Formula & Space group & Case & Theory & Remark & Result \\
\hline
GeSiCSn & P3m1 & (11-20) surface, 5.6 Å film & GGA-PBEsol & - & work function φ 4.94 eV \\
rhombohedral Li2TaNbO6 & R3 & - & HSE06@PBE & - & theoretical largest gap near EF 5.508 eV; theoretical gap between the highest occupied and lowest unoccupied levels 5.508 eV \\
tetragonal ScYN2 & P4/mmm & (110) face, 11.7 Å thick film & GGA-PBE & - & ionization potential 3.16 eV \\
orthorhombic TiGeSi & Fdd2 & (010) face, 4.3 Å thick film & GGA-PBEsol & - & average DOS within approximately ±0.2 eV of the Fermi level 0.771 states/eV per atom \\
MgCdAl3GaO8 & R3m & - & GGA-PBEsol & - & crystal density 4.784 g cm⁻³; average nearest-neighbor distance 1.949 Å; lattice parameter a 5.854 Å; lattice parameter c 14.57 Å; Ga–neighbour distance averaged over the 6 closest atoms 2.004 Å; Al–neighbour distance averaged over the 6 closest atoms 1.937 Å \\
monoclinic WTiO4 & P21/c & (001) face, 9.8 Å thick film & PET-OMat-S (machine-learned potential) & - & specific surface energy 1.21 J/m2 \\
Heusler LiPd2Ge & - & palladium-site gold, 1-in-16 replacement & PET-OMat-S (machine-learned potential) & - & energy of substitution 0.75 eV \\
Cs3CoF6 & Fm-3m & (110) surface, 6.8 Å film & GGA-PBE & not the ground state & film thickness measured between the outermost atomic centers 4.969 Å \\
monoclinic HfTiS2Se2 & Pm & two-dimensional structure, 1 ML & LDA & doubtful & average DOS within approximately ±0.2 eV of the Fermi level 0.104 states/eV per atom \\
NaYZnN2 & I4mm & - & PET-OMAD-S (machine-learned potential) & - & formation enthalpy -0.64 eV/atom \\
rhombohedral In2Al3Sb5 & R3m & (11-20) face, 9.0 Å thick film & GGA-PBE & - & ionization potential 4.76 eV \\
tetragonal lanthanum aluminate & I4/mcm & (100) face, 5.4 Å thick film & PBE+D3(BJ) & doubtful: it includes the strain energy of another functional's geometry & specific surface energy 1.47 J/m2 \\